Relaxed structures from a DFT study of RhCl(PF3)2 adsorbed on Rh(211) precovered with 5.6 Cl per nm²

They can include metastable forms and reference structures, such as a clean host or a free molecule. Learned potentials proposed many of the starting structures, and made any amorphous part.

A slab (Cl10Rh120), relaxed in rev-vdW-DF2 with the first 60 atoms held:
130
Lattice="13.4753 0 0 -2.6951 13.2031 0 0 0 25" pbc="T T F"
Rh 6.738 0 6
Rh -0.27 1.32 6
Rh 6.199 2.641 6
Rh -0.808 3.961 6
Rh 5.66 5.281 6
Rh -1.347 6.601 6
Rh 5.121 7.922 6
Rh -1.887 9.242 6
Rh 4.582 10.562 6
Rh -2.426 11.883 6
Rh 2.156 0.44 6.778
Rh 8.624 1.76 6.778
Rh 1.617 3.081 6.778
Rh 8.085 4.401 6.778
Rh 1.078 5.721 6.778
Rh 7.546 7.042 6.778
Rh 0.539 8.362 6.778
Rh 7.007 9.682 6.778
Rh 0 11.002 6.778
Rh 6.468 12.323 6.778
Rh 11.05 0.88 7.556
Rh 4.043 2.2 7.556
Rh 10.511 3.521 7.556
Rh 3.504 4.841 7.556
Rh 9.972 6.161 7.556
Rh 2.965 7.482 7.556
Rh 9.433 8.802 7.556
Rh 2.426 10.122 7.556
Rh 8.894 11.443 7.556
Rh 1.887 12.763 7.556
Rh 0 0 8.334
Rh 6.468 1.32 8.334
Rh -0.539 2.641 8.334
Rh 5.929 3.961 8.334
Rh -1.078 5.281 8.334
Rh 5.39 6.601 8.334
Rh -1.617 7.922 8.334
Rh 4.851 9.242 8.334
Rh -2.156 10.562 8.334
Rh 4.312 11.883 8.334
Rh 8.894 0.44 9.112
Rh 1.887 1.76 9.112
Rh 8.355 3.081 9.112
Rh 1.347 4.401 9.112
Rh 7.816 5.721 9.112
Rh 0.808 7.042 9.112
Rh 7.277 8.362 9.112
Rh 0.27 9.682 9.112
Rh 6.738 11.002 9.112
Rh -0.269 12.323 9.112
Rh 4.312 0.88 9.89
Rh 10.78 2.2 9.89
Rh 3.773 3.521 9.89
Rh 10.241 4.841 9.89
Rh 3.234 6.161 9.89
Rh 9.702 7.482 9.89
Rh 2.695 8.802 9.89
Rh 9.163 10.122 9.89
Rh 2.156 11.443 9.89
Rh 8.624 12.763 9.89
Rh 13.191 1.321 10.633
Rh 12.651 3.96 10.645
Rh 12.115 6.597 10.635
Rh 5.106 7.923 10.633
Rh 4.565 10.562 10.645
Rh 4.03 13.199 10.635
Rh 6.173 2.649 10.667
Rh 5.647 5.272 10.652
Rh 11.563 9.25 10.667
Rh 11.037 11.873 10.652
Rh 2.127 0.45 11.43
Rh 8.598 1.75 11.398
Rh 1.595 3.084 11.399
Rh 8.072 4.38 11.429
Rh 7.517 7.051 11.43
Rh 0.513 8.352 11.398
Rh 6.986 9.686 11.4
Rh -0.013 10.982 11.429
Rh 1.054 5.716 11.46
Rh 6.444 12.318 11.46
Rh 11.05 0.885 12.186
Rh 4.041 2.186 12.202
Rh 10.519 3.522 12.214
Rh 3.5 4.851 12.2
Rh 9.971 6.155 12.188
Rh 2.965 7.487 12.186
Rh 9.432 8.787 12.202
Rh 2.434 10.124 12.214
Rh 8.89 11.453 12.2
Rh 1.886 12.756 12.188
Rh -0.003 0.007 12.973
Rh 6.463 1.31 12.981
Rh 12.917 2.635 12.984
Rh -1.079 5.281 13.006
Rh 5.388 6.609 12.973
Rh 11.854 7.912 12.98
Rh 4.832 9.237 12.984
Rh 4.311 11.882 13.006
Rh 5.958 3.952 13.069
Rh -2.127 10.554 13.069
Rh 8.85 0.4 13.729
Rh 1.869 1.739 13.711
Rh 8.37 3.084 13.705
Rh 1.315 4.425 13.719
Rh 7.8 5.731 13.708
Rh 0.765 7.001 13.729
Rh 7.258 8.34 13.712
Rh 0.285 9.686 13.705
Rh 6.704 11.026 13.72
Rh -0.286 12.333 13.708
Rh 4.311 0.875 14.451
Rh 10.86 2.256 14.492
Rh 3.749 3.508 14.5
Rh 10.268 4.842 14.455
Rh 3.264 6.149 14.459
Rh 9.7 7.476 14.451
Rh 2.775 8.857 14.492
Rh 9.138 10.11 14.502
Rh 2.183 11.443 14.455
Rh 8.655 12.751 14.459
Cl 5.838 4.187 15.45
Cl 11.227 10.785 15.45
Cl 8.6 1.76 15.719
Cl 0.515 8.362 15.719
Cl 7.098 9.701 15.75
Cl 1.707 3.099 15.751
Cl 12.009 1.017 16.161
Cl 3.925 7.619 16.16
Cl 10.191 6.203 16.362
Cl 2.105 12.805 16.362

A slab (Cl10Rh120), relaxed in rev-vdW-DF2 with the first 60 atoms held:
130
Lattice="13.4753 0 0 -2.6951 13.2031 0 0 0 25" pbc="T T F"
Rh 6.738 0 6
Rh -0.27 1.32 6
Rh 6.199 2.641 6
Rh -0.808 3.961 6
Rh 5.66 5.281 6
Rh -1.347 6.601 6
Rh 5.121 7.922 6
Rh -1.887 9.242 6
Rh 4.582 10.562 6
Rh -2.426 11.883 6
Rh 2.156 0.44 6.778
Rh 8.624 1.76 6.778
Rh 1.617 3.081 6.778
Rh 8.085 4.401 6.778
Rh 1.078 5.721 6.778
Rh 7.546 7.042 6.778
Rh 0.539 8.362 6.778
Rh 7.007 9.682 6.778
Rh 0 11.002 6.778
Rh 6.468 12.323 6.778
Rh 11.05 0.88 7.556
Rh 4.043 2.2 7.556
Rh 10.511 3.521 7.556
Rh 3.504 4.841 7.556
Rh 9.972 6.161 7.556
Rh 2.965 7.482 7.556
Rh 9.433 8.802 7.556
Rh 2.426 10.122 7.556
Rh 8.894 11.443 7.556
Rh 1.887 12.763 7.556
Rh 0 0 8.334
Rh 6.468 1.32 8.334
Rh -0.539 2.641 8.334
Rh 5.929 3.961 8.334
Rh -1.078 5.281 8.334
Rh 5.39 6.601 8.334
Rh -1.617 7.922 8.334
Rh 4.851 9.242 8.334
Rh -2.156 10.562 8.334
Rh 4.312 11.883 8.334
Rh 8.894 0.44 9.112
Rh 1.887 1.76 9.112
Rh 8.355 3.081 9.112
Rh 1.347 4.401 9.112
Rh 7.816 5.721 9.112
Rh 0.808 7.042 9.112
Rh 7.277 8.362 9.112
Rh 0.27 9.682 9.112
Rh 6.738 11.002 9.112
Rh -0.269 12.323 9.112
Rh 4.312 0.88 9.89
Rh 10.78 2.2 9.89
Rh 3.773 3.521 9.89
Rh 10.241 4.841 9.89
Rh 3.234 6.161 9.89
Rh 9.702 7.482 9.89
Rh 2.695 8.802 9.89
Rh 9.163 10.122 9.89
Rh 2.156 11.443 9.89
Rh 8.624 12.763 9.89
Rh 13.192 1.314 10.644
Rh 6.186 2.642 10.647
Rh 12.654 3.965 10.643
Rh 5.645 5.275 10.644
Rh 5.107 7.927 10.641
Rh 11.576 9.233 10.642
Rh 4.566 10.556 10.65
Rh 11.03 11.886 10.642
Rh 4.03 13.201 10.642
Rh 12.118 6.6 10.652
Rh 1.593 3.074 11.399
Rh 8.069 4.4 11.441
Rh 7.521 7.037 11.398
Rh 0.519 8.359 11.44
Rh -0.03 10.997 11.4
Rh 6.446 12.316 11.399
Rh 2.141 0.436 11.455
Rh 8.596 1.751 11.451
Rh 1.056 5.713 11.451
Rh 6.988 9.678 11.459
Rh 11.053 0.885 12.201
Rh 4.049 2.204 12.205
Rh 10.521 3.515 12.186
Rh 3.507 4.848 12.201
Rh 9.978 6.167 12.207
Rh 2.972 7.477 12.185
Rh 9.433 8.804 12.187
Rh 2.426 10.125 12.206
Rh 8.89 11.446 12.205
Rh 1.884 12.767 12.187
Rh 6.471 1.326 13.005
Rh 12.915 2.641 12.975
Rh 5.914 3.958 13.007
Rh 12.391 5.283 13.032
Rh 5.368 6.602 12.975
Rh 11.84 7.914 13.015
Rh 4.837 9.244 13.026
Rh 11.303 10.564 12.976
Rh 4.28 11.873 12.992
Rh 10.765 13.2 13.014
Rh 8.833 0.426 13.709
Rh 1.882 1.73 13.707
Rh 8.337 3.065 13.726
Rh 1.288 4.389 13.711
Rh 7.778 5.714 13.688
Rh 0.788 7.026 13.729
Rh 7.218 8.371 13.723
Rh 0.227 9.673 13.689
Rh 6.724 10.972 13.713
Rh -0.327 12.335 13.72
Rh 10.232 4.859 14.435
Rh 2.683 8.821 14.436
Rh 4.348 0.918 14.467
Rh 10.792 2.229 14.495
Rh 3.851 3.476 14.488
Rh 3.245 6.193 14.495
Rh 9.784 7.467 14.488
Rh 9.188 10.157 14.463
Rh 2.233 11.426 14.488
Rh 8.702 12.717 14.488
Cl 1.604 3.034 15.712
Cl 7.505 7.003 15.703
Cl -0.039 10.964 15.703
Cl 6.436 12.261 15.715
Cl 9.223 3.402 16.048
Cl 12.093 1.061 16.11
Cl 4.558 5.025 16.104
Cl 1.69 7.364 16.056
Cl 10.302 9.056 16.184
Cl 2.776 13.014 16.177

A slab (Cl10Rh120), relaxed in rev-vdW-DF2 with the first 60 atoms held:
130
Lattice="13.4753 0 0 -2.6951 13.2031 0 0 0 25" pbc="T T F"
Rh 6.738 0 6
Rh -0.27 1.32 6
Rh 6.199 2.641 6
Rh -0.808 3.961 6
Rh 5.66 5.281 6
Rh -1.347 6.601 6
Rh 5.121 7.922 6
Rh -1.887 9.242 6
Rh 4.582 10.562 6
Rh -2.426 11.883 6
Rh 2.156 0.44 6.778
Rh 8.624 1.76 6.778
Rh 1.617 3.081 6.778
Rh 8.085 4.401 6.778
Rh 1.078 5.721 6.778
Rh 7.546 7.042 6.778
Rh 0.539 8.362 6.778
Rh 7.007 9.682 6.778
Rh 0 11.002 6.778
Rh 6.468 12.323 6.778
Rh 11.05 0.88 7.556
Rh 4.043 2.2 7.556
Rh 10.511 3.521 7.556
Rh 3.504 4.841 7.556
Rh 9.972 6.161 7.556
Rh 2.965 7.482 7.556
Rh 9.433 8.802 7.556
Rh 2.426 10.122 7.556
Rh 8.894 11.443 7.556
Rh 1.887 12.763 7.556
Rh 0 0 8.334
Rh 6.468 1.32 8.334
Rh -0.539 2.641 8.334
Rh 5.929 3.961 8.334
Rh -1.078 5.281 8.334
Rh 5.39 6.601 8.334
Rh -1.617 7.922 8.334
Rh 4.851 9.242 8.334
Rh -2.156 10.562 8.334
Rh 4.312 11.883 8.334
Rh 8.894 0.44 9.112
Rh 1.887 1.76 9.112
Rh 8.355 3.081 9.112
Rh 1.347 4.401 9.112
Rh 7.816 5.721 9.112
Rh 0.808 7.042 9.112
Rh 7.277 8.362 9.112
Rh 0.27 9.682 9.112
Rh 6.738 11.002 9.112
Rh -0.269 12.323 9.112
Rh 4.312 0.88 9.89
Rh 10.78 2.2 9.89
Rh 3.773 3.521 9.89
Rh 10.241 4.841 9.89
Rh 3.234 6.161 9.89
Rh 9.702 7.482 9.89
Rh 2.695 8.802 9.89
Rh 9.163 10.122 9.89
Rh 2.156 11.443 9.89
Rh 8.624 12.763 9.89
Rh 13.189 1.314 10.648
Rh 12.647 3.96 10.642
Rh 12.116 6.601 10.647
Rh 5.107 7.924 10.634
Rh 11.574 9.234 10.641
Rh 4.566 10.557 10.648
Rh 11.031 11.884 10.642
Rh 4.031 13.198 10.633
Rh 6.181 2.647 10.655
Rh 5.64 5.264 10.668
Rh 8.601 1.742 11.433
Rh 1.59 3.067 11.402
Rh 8.068 4.41 11.434
Rh 1.057 5.699 11.43
Rh 7.518 7.04 11.398
Rh 0.517 8.372 11.426
Rh -0.031 10.998 11.401
Rh 6.451 12.317 11.399
Rh 2.139 0.434 11.457
Rh 6.984 9.68 11.458
Rh 11.051 0.896 12.217
Rh 4.046 2.187 12.202
Rh 10.513 3.513 12.2
Rh 3.496 4.853 12.204
Rh 9.975 6.171 12.209
Rh 2.961 7.489 12.185
Rh 9.432 8.801 12.185
Rh 2.427 10.124 12.215
Rh 8.896 11.444 12.202
Rh 1.887 12.755 12.187
Rh 6.476 1.311 12.983
Rh 12.923 2.651 12.977
Rh -1.077 5.289 13.012
Rh 5.374 6.613 12.979
Rh 11.855 7.913 13.017
Rh 4.845 9.247 13.008
Rh 11.311 10.559 12.979
Rh 4.287 11.879 12.99
Rh 10.765 13.195 13.003
Rh 5.945 3.978 13.066
Rh 8.841 0.441 13.718
Rh 1.87 1.72 13.716
Rh 8.371 3.055 13.706
Rh 1.316 4.42 13.714
Rh 7.82 5.731 13.699
Rh 0.769 7.036 13.689
Rh 7.22 8.382 13.726
Rh 0.248 9.648 13.707
Rh 6.73 10.979 13.712
Rh -0.331 12.33 13.724
Rh 10.248 4.87 14.435
Rh 3.222 6.171 14.447
Rh 4.33 0.896 14.458
Rh 10.801 2.236 14.544
Rh 3.741 3.524 14.501
Rh 9.795 7.471 14.487
Rh 2.695 8.805 14.454
Rh 9.189 10.156 14.462
Rh 2.234 11.411 14.491
Rh 8.691 12.709 14.481
Cl 5.929 3.709 15.443
Cl 7.487 7.03 15.71
Cl -0.034 10.944 15.707
Cl 6.445 12.269 15.718
Cl 1.71 3.124 15.751
Cl 12.234 1.001 16.05
Cl 10.308 9.059 16.183
Cl 2.774 12.995 16.176
Cl 10.076 3.64 16.388
Cl 3.198 7.534 16.357

A slab (Cl10Rh120), relaxed in rev-vdW-DF2 with the first 60 atoms held:
130
Lattice="13.4753 0 0 -2.6951 13.2031 0 0 0 25" pbc="T T F"
Rh 6.738 0 6
Rh -0.27 1.32 6
Rh 6.199 2.641 6
Rh -0.808 3.961 6
Rh 5.66 5.281 6
Rh -1.347 6.601 6
Rh 5.121 7.922 6
Rh -1.887 9.242 6
Rh 4.582 10.562 6
Rh -2.426 11.883 6
Rh 2.156 0.44 6.778
Rh 8.624 1.76 6.778
Rh 1.617 3.081 6.778
Rh 8.085 4.401 6.778
Rh 1.078 5.721 6.778
Rh 7.546 7.042 6.778
Rh 0.539 8.362 6.778
Rh 7.007 9.682 6.778
Rh 0 11.002 6.778
Rh 6.468 12.323 6.778
Rh 11.05 0.88 7.556
Rh 4.043 2.2 7.556
Rh 10.511 3.521 7.556
Rh 3.504 4.841 7.556
Rh 9.972 6.161 7.556
Rh 2.965 7.482 7.556
Rh 9.433 8.802 7.556
Rh 2.426 10.122 7.556
Rh 8.894 11.443 7.556
Rh 1.887 12.763 7.556
Rh 0 0 8.334
Rh 6.468 1.32 8.334
Rh -0.539 2.641 8.334
Rh 5.929 3.961 8.334
Rh -1.078 5.281 8.334
Rh 5.39 6.601 8.334
Rh -1.617 7.922 8.334
Rh 4.851 9.242 8.334
Rh -2.156 10.562 8.334
Rh 4.312 11.883 8.334
Rh 8.894 0.44 9.112
Rh 1.887 1.76 9.112
Rh 8.355 3.081 9.112
Rh 1.347 4.401 9.112
Rh 7.816 5.721 9.112
Rh 0.808 7.042 9.112
Rh 7.277 8.362 9.112
Rh 0.27 9.682 9.112
Rh 6.738 11.002 9.112
Rh -0.269 12.323 9.112
Rh 4.312 0.88 9.89
Rh 10.78 2.2 9.89
Rh 3.773 3.521 9.89
Rh 10.241 4.841 9.89
Rh 3.234 6.161 9.89
Rh 9.702 7.482 9.89
Rh 2.695 8.802 9.89
Rh 9.163 10.122 9.89
Rh 2.156 11.443 9.89
Rh 8.624 12.763 9.89
Rh 13.193 1.314 10.646
Rh 6.184 2.642 10.646
Rh 12.654 3.963 10.641
Rh 5.642 5.274 10.647
Rh 5.104 7.926 10.641
Rh 11.577 9.234 10.641
Rh 4.564 10.557 10.649
Rh 11.03 11.886 10.643
Rh 4.029 13.201 10.642
Rh 12.117 6.6 10.652
Rh 1.595 3.072 11.4
Rh 8.069 4.401 11.441
Rh 1.06 5.704 11.435
Rh 7.519 7.036 11.399
Rh 0.52 8.366 11.43
Rh -0.032 10.999 11.4
Rh 6.446 12.316 11.399
Rh 2.141 0.436 11.457
Rh 8.596 1.751 11.451
Rh 6.986 9.678 11.461
Rh 11.056 0.886 12.201
Rh 4.049 2.201 12.203
Rh 10.522 3.515 12.185
Rh 3.503 4.857 12.216
Rh 9.979 6.168 12.207
Rh 2.967 7.475 12.198
Rh 9.433 8.805 12.186
Rh 2.422 10.123 12.21
Rh 8.891 11.446 12.204
Rh 1.885 12.761 12.187
Rh 6.47 1.325 13.005
Rh 12.917 2.646 12.976
Rh 5.914 3.958 13.002
Rh -1.079 5.286 13.032
Rh 5.373 6.606 12.977
Rh 11.845 7.915 13.016
Rh 4.842 9.246 13.018
Rh 11.306 10.562 12.978
Rh 4.281 11.872 12.991
Rh 10.765 13.198 13.015
Rh 8.834 0.427 13.709
Rh 1.881 1.732 13.707
Rh 8.337 3.064 13.726
Rh 1.288 4.407 13.719
Rh 7.783 5.715 13.687
Rh 0.789 7.027 13.69
Rh 7.221 8.373 13.724
Rh 0.233 9.656 13.699
Rh 6.727 10.974 13.714
Rh -0.328 12.333 13.721
Rh 10.234 4.859 14.434
Rh 2.677 8.825 14.438
Rh 4.343 0.914 14.466
Rh 10.792 2.228 14.495
Rh 3.833 3.467 14.48
Rh 3.238 6.197 14.537
Rh 9.789 7.468 14.488
Rh 9.19 10.158 14.463
Rh 2.231 11.419 14.488
Rh 8.701 12.717 14.488
Cl 1.603 3.04 15.715
Cl 7.515 7.008 15.704
Cl -0.037 10.954 15.703
Cl 6.435 12.262 15.715
Cl 9.22 3.404 16.046
Cl 12.095 1.063 16.108
Cl 4.658 4.966 16.055
Cl 10.305 9.059 16.184
Cl 2.774 13.01 16.175
Cl 2.435 7.568 16.369

A slab (Cl11F6P2Rh121), relaxed in rev-vdW-DF2 with the first 60 atoms held:
140
Lattice="13.4753 0 0 -2.6951 13.2031 0 0 0 25" pbc="T T F"
Rh 6.738 0 6
Rh -0.27 1.32 6
Rh 6.199 2.641 6
Rh -0.808 3.961 6
Rh 5.66 5.281 6
Rh -1.347 6.601 6
Rh 5.121 7.922 6
Rh -1.887 9.242 6
Rh 4.582 10.562 6
Rh -2.426 11.883 6
Rh 2.156 0.44 6.778
Rh 8.624 1.76 6.778
Rh 1.617 3.081 6.778
Rh 8.085 4.401 6.778
Rh 1.078 5.721 6.778
Rh 7.546 7.042 6.778
Rh 0.539 8.362 6.778
Rh 7.007 9.682 6.778
Rh 0 11.002 6.778
Rh 6.468 12.323 6.778
Rh 11.05 0.88 7.556
Rh 4.043 2.2 7.556
Rh 10.511 3.521 7.556
Rh 3.504 4.841 7.556
Rh 9.972 6.161 7.556
Rh 2.965 7.482 7.556
Rh 9.433 8.802 7.556
Rh 2.426 10.122 7.556
Rh 8.894 11.443 7.556
Rh 1.887 12.763 7.556
Rh 0 0 8.334
Rh 6.468 1.32 8.334
Rh -0.539 2.641 8.334
Rh 5.929 3.961 8.334
Rh -1.078 5.281 8.334
Rh 5.39 6.601 8.334
Rh -1.617 7.922 8.334
Rh 4.851 9.242 8.334
Rh -2.156 10.562 8.334
Rh 4.312 11.883 8.334
Rh 8.894 0.44 9.112
Rh 1.887 1.76 9.112
Rh 8.355 3.081 9.112
Rh 1.347 4.401 9.112
Rh 7.816 5.721 9.112
Rh 0.808 7.042 9.112
Rh 7.277 8.362 9.112
Rh 0.27 9.682 9.112
Rh 6.738 11.002 9.112
Rh -0.269 12.323 9.112
Rh 4.312 0.88 9.89
Rh 10.78 2.2 9.89
Rh 3.773 3.521 9.89
Rh 10.241 4.841 9.89
Rh 3.234 6.161 9.89
Rh 9.702 7.482 9.89
Rh 2.695 8.802 9.89
Rh 9.163 10.122 9.89
Rh 2.156 11.443 9.89
Rh 8.624 12.763 9.89
Rh 6.173 2.637 10.649
Rh 5.1 7.922 10.626
Rh 11.573 9.239 10.646
Rh 4.572 10.563 10.633
Rh 11.041 11.877 10.628
Rh 4.023 13.2 10.643
Rh 13.184 1.336 10.662
Rh 12.651 3.947 10.659
Rh 5.644 5.27 10.657
Rh 12.117 6.615 10.655
Rh 2.131 0.442 11.4
Rh 8.597 1.75 11.397
Rh 8.071 4.38 11.429
Rh 1.058 5.711 11.398
Rh 7.523 7.051 11.425
Rh 0.522 8.351 11.417
Rh 6.981 9.675 11.402
Rh -0.019 11.012 11.423
Rh 1.61 3.083 11.47
Rh 6.443 12.313 11.452
Rh 11.05 0.866 12.19
Rh 4.049 2.212 12.216
Rh 10.503 3.532 12.203
Rh 3.508 4.847 12.216
Rh 9.96 6.166 12.196
Rh 2.967 7.494 12.203
Rh 9.428 8.806 12.225
Rh 2.407 10.132 12.205
Rh 8.892 11.436 12.182
Rh 1.897 12.748 12.219
Rh 6.441 1.335 12.97
Rh 12.387 5.282 12.969
Rh 5.388 6.601 12.966
Rh -1.612 7.913 13.028
Rh 4.844 9.236 12.971
Rh 11.296 10.593 12.973
Rh 4.31 11.871 12.983
Rh 10.769 13.198 12.963
Rh -0.519 2.647 13.095
Rh 5.953 3.965 13.062
Rh 8.88 0.393 13.697
Rh 1.904 1.756 13.724
Rh 8.322 3.079 13.714
Rh 1.362 4.4 13.73
Rh 7.788 5.722 13.73
Rh 0.788 7.047 13.682
Rh 7.248 8.337 13.714
Rh 0.279 9.708 13.712
Rh 6.672 11.007 13.718
Rh -0.311 12.293 13.695
Rh 10.239 4.843 14.442
Rh 2.723 8.808 14.449
Rh 4.357 0.934 14.479
Rh 10.72 2.177 14.494
Rh 3.266 6.195 14.5
Rh 9.653 7.472 14.475
Rh 9.228 10.111 14.486
Rh 2.207 11.424 14.546
Rh 8.643 12.782 14.452
Rh 3.783 3.521 14.625
Rh 5.731 5.399 15.303
Cl -1.235 8.768 15.315
Cl 12.775 2.67 15.481
Cl 2.111 0.308 15.709
Cl 8.726 1.655 15.732
Cl 1.033 5.805 15.728
Cl 6.97 9.647 15.714
Cl 3.081 13.117 16.018
Cl 9.761 11.705 16.186
Cl 4.48 7.189 16.275
Cl 10.25 6.175 16.365
Cl 2.162 9.919 16.418
P 3.309 3.361 16.74
P 6.836 4.95 17.118
F 1.867 2.899 17.178
F 8.128 4.064 17.248
F 4.14 2.359 17.624
F 3.381 4.614 17.687
F 7.367 6.243 17.844
F 6.058 4.329 18.342

A slab (Cl11F6P2Rh121), relaxed in rev-vdW-DF2 with the first 60 atoms held:
140
Lattice="13.4753 0 0 -2.6951 13.2031 0 0 0 25" pbc="T T F"
Rh 6.738 0 6
Rh -0.27 1.32 6
Rh 6.199 2.641 6
Rh -0.808 3.961 6
Rh 5.66 5.281 6
Rh -1.347 6.601 6
Rh 5.121 7.922 6
Rh -1.887 9.242 6
Rh 4.582 10.562 6
Rh -2.426 11.883 6
Rh 2.156 0.44 6.778
Rh 8.624 1.76 6.778
Rh 1.617 3.081 6.778
Rh 8.085 4.401 6.778
Rh 1.078 5.721 6.778
Rh 7.546 7.042 6.778
Rh 0.539 8.362 6.778
Rh 7.007 9.682 6.778
Rh 0 11.002 6.778
Rh 6.468 12.323 6.778
Rh 11.05 0.88 7.556
Rh 4.043 2.2 7.556
Rh 10.511 3.521 7.556
Rh 3.504 4.841 7.556
Rh 9.972 6.161 7.556
Rh 2.965 7.482 7.556
Rh 9.433 8.802 7.556
Rh 2.426 10.122 7.556
Rh 8.894 11.443 7.556
Rh 1.887 12.763 7.556
Rh 0 0 8.334
Rh 6.468 1.32 8.334
Rh -0.539 2.641 8.334
Rh 5.929 3.961 8.334
Rh -1.078 5.281 8.334
Rh 5.39 6.601 8.334
Rh -1.617 7.922 8.334
Rh 4.851 9.242 8.334
Rh -2.156 10.562 8.334
Rh 4.312 11.883 8.334
Rh 8.894 0.44 9.112
Rh 1.887 1.76 9.112
Rh 8.355 3.081 9.112
Rh 1.347 4.401 9.112
Rh 7.816 5.721 9.112
Rh 0.808 7.042 9.112
Rh 7.277 8.362 9.112
Rh 0.27 9.682 9.112
Rh 6.738 11.002 9.112
Rh -0.269 12.323 9.112
Rh 4.312 0.88 9.89
Rh 10.78 2.2 9.89
Rh 3.773 3.521 9.89
Rh 10.241 4.841 9.89
Rh 3.234 6.161 9.89
Rh 9.702 7.482 9.89
Rh 2.695 8.802 9.89
Rh 9.163 10.122 9.89
Rh 2.156 11.443 9.89
Rh 8.624 12.763 9.89
Rh 13.194 1.325 10.637
Rh 12.657 3.956 10.632
Rh 5.102 7.912 10.642
Rh 4.565 10.568 10.636
Rh 11.037 11.877 10.63
Rh 4.032 13.2 10.64
Rh 6.187 2.638 10.666
Rh 5.643 5.279 10.652
Rh 12.105 6.612 10.659
Rh 11.572 9.234 10.655
Rh 2.133 0.441 11.396
Rh 1.053 5.712 11.398
Rh 7.529 7.049 11.43
Rh 0.524 8.347 11.432
Rh 6.984 9.678 11.398
Rh -0.025 11.005 11.423
Rh 6.445 12.323 11.442
Rh 8.598 1.76 11.452
Rh 1.604 3.078 11.457
Rh 8.045 4.399 11.455
Rh 11.061 0.89 12.192
Rh 4.044 2.198 12.178
Rh 10.511 3.512 12.202
Rh 3.52 4.842 12.205
Rh 9.968 6.143 12.193
Rh 2.97 7.496 12.208
Rh 9.433 8.807 12.201
Rh 2.431 10.117 12.183
Rh 8.895 11.457 12.187
Rh 1.89 12.755 12.188
Rh 6.453 1.288 13.024
Rh 12.933 2.642 12.989
Rh 12.384 5.277 12.96
Rh 5.375 6.591 12.992
Rh 4.83 9.252 12.965
Rh 11.28 10.561 12.975
Rh 4.308 11.891 13.007
Rh 10.767 13.198 12.959
Rh 5.92 3.946 13.078
Rh -1.592 7.927 13.071
Rh 8.912 0.435 13.729
Rh 1.833 1.782 13.72
Rh 1.336 4.376 13.714
Rh 7.8 5.73 13.723
Rh 0.788 7.032 13.704
Rh 7.233 8.375 13.677
Rh 0.265 9.692 13.694
Rh 6.672 11.005 13.691
Rh -0.329 12.291 13.688
Rh 8.332 3.077 13.784
Rh 4.279 0.838 14.426
Rh 2.118 11.462 14.427
Rh 10.854 2.192 14.489
Rh 3.765 3.531 14.507
Rh 10.303 4.867 14.463
Rh 3.305 6.123 14.486
Rh 9.663 7.445 14.507
Rh 2.688 8.856 14.504
Rh 9.201 10.104 14.473
Rh 8.69 12.791 14.477
Cl 11.756 8.104 15.449
Rh 6.04 2.39 15.502
Cl 2.208 0.439 15.725
Cl 1.133 5.664 15.728
Cl 6.977 9.804 15.721
Cl 9.775 0.486 16.039
Cl 8.001 6.586 15.964
Cl 4.143 7.731 15.986
Cl 8.122 3.364 16.143
Cl 11.565 3.788 16.117
Cl 10.049 11.639 16.059
Cl 1.624 10.131 16.287
F 4.132 12.508 16.482
P 4.687 3.594 16.823
P 6.238 0.709 16.892
F 4.964 5.126 17.069
F 3.155 3.461 17.26
F 4.971 0.21 17.68
F 7.177 0.966 18.126
F 5.194 3.151 18.284
